Calculated properties

Crystal, Symmetry, System, Method, Result, measured
orthorhombic ordered In0.6Al0.4P0.8Sb0.2, "Imm2, #44", [100] axis strained uniaxially by -1.6%, HSE, maximum first-shell In–neighbour separation r_max 2.745 Å; mean ε_trans 0.416 %, -
GaAlN2, P-4m2, +0.8% biaxial strain in the (001) plane, PET-OMat-S (machine-learned potential), mean atomic volume 11.3 Å³ per atom, -
β1-Mg3Nd, -, -, r²SCAN, electronic density of states near the Fermi level (within about 0.2 eV) 2.165 states/eV per atom; Fermi velocity averaged over the Fermi surface 1.197 10⁵ m/s; spin polarisation in the vicinity of the Fermi level 80.92 %; maximum atom-resolved spin moment 3.522 Bohr magnetons, "ordered moment = 1.3 μB (DO3, for Nd, 2 K, neutron diffraction)"
Cd2SnSiP4, I-4, -, HISS, calculated bandgap 2.37 eV, -